Calculated properties

According to r2SCAN meta-GGA, one excess Zr atom in hydrogenated a-SiCN at 39 at.% H (charge +1, mean over cells' lowest sites) (remark: the glass is a bond-switching model) has a Bader effective charge of Zr, positive for electron loss of 2.00 e and a total spin moment M<sub>tot</sub> of 1 μB.